DFT results

PBE+D3(BJ) run on HfAsI (P3m1), neutral I vacancy, under -1% of biaxial strain in the (0001) plane (on the ordered crystal's own axes), 27-atom cell, from the pure elements (remark: doubtful) finished: defect formation energy = 3.43 eV
PBEsol run on ordered Ga₀.₂Al₀.₈As₀.₆Sb₀.₄ (Cm, no. 8), neutral V_Al (next to 2 As and 2 Sb), pure-element reservoirs, 30-atom supercell finished: defect formation energy = 2.65 eV
PBEsol run on ordered W₀.₅Mo₀.₅N (P3m1, no. 156), neutral V_N (next to 3 Mo and 1 W), pure-element reservoirs, 36-atom supercell finished: defect formation energy = 1.53 eV
r2SCAN run on Ir₂AgCu₂Al₅ intermetallic (Cm, no. 8), neutral V_Cu (10-fold site), pure-element reservoirs, 30-atom supercell (remark: doubtful: it includes the strain energy of another functional's geometry) finished: defect formation energy = 1.24 eV
r2SCAN run on In5GaP6 (P3m1), neutral In vacancy (site 3 of 5), 36-atom cell, from the pure elements (remark: doubtful: it includes the strain energy of another functional's geometry) finished: defect formation energy = 4.65 eV
rSCAN run on PtCuNi intermetallic (F-43m, no. 216), neutral V_Ni, pure-element reservoirs, 24-atom supercell (remark: doubtful: it includes the strain energy of another functional's geometry) finished: defect formation energy = 0.58 eV
SCAN run on 211 MAX phase Ti₂AlC, neutral V_Al, pure-element reservoirs, 32-atom supercell (remark: doubtful: it includes the strain energy of another functional's geometry) finished: defect formation energy = 3.19 eV
PBEsol run on silver subfluoride (Ag2F) (P-3m1), neutral Ag interstitial, 27-atom cell, Ag-rich finished: defect formation energy = 2.86 eV
PBEsol run on A15 trichromium silicide, neutral Cr_Si, Si-rich limit, 32-atom supercell finished: defect formation energy = 2.90 eV
r2SCAN run on B1 indium(III) nitride, neutral V_N, N-rich limit, 32-atom supercell (remark: doubtful) finished: defect formation energy = 2.17 eV
PBE run on CuGaAl intermetallic (F-43m, no. 216), neutral Cu_Ga, pure-element reservoirs, 24-atom supercell (remark: doubtful: it includes the strain energy of another functional's geometry) finished: defect formation energy = 0.35 eV
r2SCAN run on niobium titanium oxide NbTi₃O₈ (Cmmm, no. 65), neutral V_O (site 2 of 3), pure-element reservoirs, 24-atom supercell finished: defect formation energy = 6.12 eV